Simulation summary

GaInCo<sub>4</sub>Fe<sub>2</sub> in P4/mmm, no. 123 was studied in OFR2 (remark: doubtful: it includes the strain energy of another functional's geometry), where its mixing energy relative to FeCo<sub>2</sub>Ga and FeCo<sub>2</sub>In in the Fm-3m structure equals 9.837 meV per atom.